First-principles data

Task: estimate the r2SCAN+rVV10 result for ScPd2 (space group P6222).
Answer: bulk modulus 148 GPa

Task: estimate the r²SCAN result for Rh₂Ni₄FeMn (space group P4/mmm).
Answer: bulk modulus 202 GPa

Task: estimate the r²SCAN result for Sc₇As₃Se (space group P4/nmm).
Answer: shear modulus 54 GPa and Young's modulus 134 GPa

Task: estimate the r2SCAN+U result for Sr3Fe2TiO8 (space group P4/mmm).
Answer: formation energy -2.76 eV/atom

Q: What does r²SCAN give for W₃CaLi₄O₁₂ (space group P2/c)?
A: The density is 6.10 g/cm³, the energy above competing phases is 27 meV/atom and the cohesive energy is 5.85 eV/atom.

Q: What does r2SCAN+rVV10 give for FeMoSi (space group Cmcm)?
A: The bulk modulus is 246 GPa.

Task: estimate the r²SCAN result for Co3Ni2Pd (space group C2/m).
Answer: volume 11.4 Å³/atom

Task: estimate the r²SCAN result for a V₂Al₄O₉(0001) slab (space group P3̄c1).
Answer: surface energy 1.61 J/m2

Q: What does r2SCANh give for Ti₇MgLu₁₅SbO₄₀ (space group P1)?
A: The density is 7.03 g/cm³ and the energy above competing phases is 84 meV/atom.

Q: What does r²SCAN give for Co3AlSi5 (space group Imm2)?
A: The spin polarisation of the current, negative for the minority spin is 0.00 %, the lowest plasma frequency of any direction is 5.02 eV, the highest plasma frequency of any direction is 6.47 eV, the resistivity times mean free path is 9.3 10⁻¹⁶ Ω m², the resistivity times mean free path, along the best axis is 7.6 10⁻¹⁶ Ω m² and the resistivity times mean free path, along the worst axis is 12.1 10⁻¹⁶ Ω m².

Q: What does r²SCAN give for AlCuMgLi (space group F4̄3m)?
A: The shear modulus is 53 GPa and the Young's modulus is 127 GPa.

Q: What does r²SCAN give for ScCu4P2 (space group P42/mnm)?
A: The formation energy is -0.54 eV/atom.

Q: What does r²SCAN give for Cu₂MgSc₂ (space group P4/mbm)?
A: The volume is 18.2 Å³/atom.

Q: What does r²SCAN give for a ScBiTeO₆(112̄4) slab (space group P3̄1c)?
A: The surface energy is 0.96 J/m2.

Task: estimate the HSE06 (on a learned potential's structures, which DFT didn't relax again where its forces were small, with any size correction from that potential's own relaxations, and in HSE06's lattice) result for Mn₂Nd₂Ca₂O₉ (space group P321) (ion: Cu, by: interstitial, directions: 1).
Answer: migration barrier for interstitial Cu along the easiest path, by HSE06 2.88 eV

Task: estimate the r²SCAN result for SnHfSr₃BaO₇S (space group C2/m).
Answer: formation energy -2.96 eV/atom

Task: estimate the r2SCANh result for NbSb₃₁O₄₈ (space group P1) (remark: the magnetic order is undecided).
Answer: largest atomic moment 0.72 μB and magnetisation 0.02 T

Q: What does r²SCAN give for scheelite-type WBaO₄?
A: The formation energy is -2.88 eV/atom.
Experiment gives it a formation enthalpy of -407 kcal/mol (298 K).

Task: estimate the DFT-LDA result for VZr₂ScN₄ (space group I4/mmm) (compare: mixture).
Answer: volume in LDA 10.69 Å³ per atom, formation energy in LDA -1.936 eV per atom and largest moment on an atom in LDA 0.88 μB

Task: estimate the r²SCAN result for Tm₂BaO₄ (space group Cmcm).
Answer: formation energy -3.63 eV/atom

Q: What does learned potential, on a structure that it relaxed and DFT didn't give for a ReN(100) slab (space group Pm3̄m) (slab: large)?
A: The adsorption energy of H by a learned potential, on a structure that it relaxed and DFT didn't is -0.53 eV, the adsorption energy of N by a learned potential, on a structure that it relaxed and DFT didn't is -0.20 eV and the adsorption energy of H less that of N by a learned potential, on a structure that it relaxed and DFT didn't is -0.33 eV.

Q: What does r²SCAN give for a La₇Ba₂As₃Se₆(001) slab (space group I4/mmm)?
A: The work function is 1.44 eV.

Task: estimate the r²SCAN result for an IrSiAsP(111̄) slab (space group P2₁/c).
Answer: surface energy 1.36 J/m2

Q: What does r²SCAN give for MgLi₂Cl₄ (space group Fd3̄m)?
A: The bulk modulus is 33 GPa.

Q: What does r²SCAN give for Mg₃AsN (space group Imma)?
A: The volume is 14.8 Å³/atom.

Q: What does BEEF-vdW, on RPBE's structures give for a GaPt₂Ge(110) slab (space group Pmc2₁) (slab: large)?
A: The adsorption energy of O by BEEF-vdW is 0.74 eV, the adsorption energy of CO by BEEF-vdW is -0.61 eV and the adsorption energy of O less that of CO by BEEF-vdW is 1.35 eV.

Q: What does PET-MAD corrected by r2SCAN, by classical dynamics give for TiCdO₃ (space group Pnma) (element: O, temperature: 1200, vacancies: 2)?
A: The log10 of O's tracer diffusion coefficient (or its upper limit) at 1200 K with 2% of its sites empty, in dynamics under a potential corrected by DFT is -6.28 cm²/s, the log ionic conductivity of O (or its upper limit) at 1200 K with 2% of its sites empty is -0.64 log₁₀ of S/cm and the activation energy of O's diffusion with 2% of its sites empty, in dynamics under a potential corrected by DFT is 0.48 eV.

Task: estimate the r2SCAN+D4 result for ZrF₂ (space group P6₃/mmc).
Answer: formation energy -3.16 eV/atom

Task: estimate the r2SCAN+rVV10, against HSE06's band edges result for interstitial H in Cd2GeSiAs4 (space group I-4).
Answer: defect's deepest level, from the nearer band edge 0.26 eV, defect's donor level, below the conduction-band bottom 0.26 eV, defect's acceptor level, above the valence-band top 0.75 eV and formation energy of interstitial H⁺ at the valence-band top 1.02 eV

Task: estimate the r²SCAN result for a Mo₃HfScC₅(101̄0) slab (space group P6₃mc).
Answer: work function 3.60 eV

Q: What does HSE give for zinc-blende GaAs?
A: The calculated least direct gap is 1.34 eV and the calculated band gap with spin-orbit coupling is 1.22 eV.
Experiment gives it a band gap of 1.42 eV (zincblende, 298 K) and a band gap of 1.43 eV (sphalerite, at Γ).

Q: What does GGA-PBEsol give for VLi₃O₄ (space group I4̄2m)?
A: The bulk modulus is 68 GPa.